We ran r²SCAN+rVV10 on Li1 Nb1 Rb2 S4 [Fddd] and found that its net magnetic moment is 0.0 μB per atom.

When Ca2 La1 Si4 [Immm] is calculated with r2SCAN meta-GGA, the phonon-limited resistivity at 300 K along the best direction in r2SCAN, with any correction for spin-orbit coupling is 23.77 μΩ cm.

Experimentally, MgSe (rock salt, Fm-3m) has a refractive index of 2.44 (at 589 nm). We ran r²SCAN, of the electrons alone, at long wavelengths on wurtzite MgSe [P63mc] and found that its birefringence is 0.024 and its refractive index is 2.059.

When Cu2TiAl [Fm-3m] is calculated with r2SCAN meta-GGA, the formation energy is -0.3 eV per atom.

We ran r²SCAN, from the Fermi surface on Bi3 S2 Se2 [C2/m] and found that its mean plasma frequency is 3.03 eV.

When ZnInAlSe4 [I-4] is calculated with r2SCAN meta-GGA, the electronic permittivity is 6.16, the lowest optical vibration at Γ is 74 cm⁻¹, the highest vibration at Γ, with the longitudinal shift is 380 cm⁻¹ and the mean frequency of the polar vibrations is 136 cm⁻¹.

We ran Boltzmann equation in r²SCAN, with Fe's mass set to 101.1 on Fe1 Si2 [Cmce] (temperature: 300, mass of: Fe, mass: 101.1) and found that its mean lattice thermal conductivity at 300 K by the Boltzmann equation in r2SCAN, with one element's mass changed is 22.32 W/(m K), its lattice thermal conductivity in its best direction at 300 K by the Boltzmann equation in r2SCAN, with one element's mass changed is 24.14 W/(m K), its lattice thermal conductivity in its worst direction at 300 K by the Boltzmann equation in r2SCAN, with one element's mass changed is 21.26 W/(m K), its ratio of the best direction's lattice thermal conductivity to the worst's at 300 K by the Boltzmann equation in r2SCAN, with one element's mass changed is 1.14, its mean lattice thermal conductivity with one isotope of each element at 300 K by the Boltzmann equation in r2SCAN, with one element's mass changed is 22.77 W/(m K) and its mean width of the phonons, as a share of their frequency, at 300 K by the Boltzmann equation in r2SCAN, with one element's mass changed is 0.44 %.

We ran Boltzmann equation in r²SCAN, with Ho's mass set to 16 on Ho5 Pt2 Te2 [Cmcm] (temperature: 300, mass of: Ho, mass: 16.0) (remark: without scattering by electrons; metallic, and in good metals electrons carry most of the heat; the lattice part leaves out scattering by electrons, so may be too high) and found that its mean lattice thermal conductivity at 300 K by the Boltzmann equation in r2SCAN, with one element's mass changed is 2.21 W/(m K), its lattice thermal conductivity in its best direction at 300 K by the Boltzmann equation in r2SCAN, with one element's mass changed is 2.86 W/(m K), its lattice thermal conductivity in its worst direction at 300 K by the Boltzmann equation in r2SCAN, with one element's mass changed is 1.75 W/(m K), its ratio of the best direction's lattice thermal conductivity to the worst's at 300 K by the Boltzmann equation in r2SCAN, with one element's mass changed is 1.64, its mean lattice thermal conductivity with one isotope of each element at 300 K by the Boltzmann equation in r2SCAN, with one element's mass changed is 2.22 W/(m K) and its lattice thermal conductivity along a at 300 K by the Boltzmann equation in r2SCAN, with one element's mass changed is 2.86 W/(m K).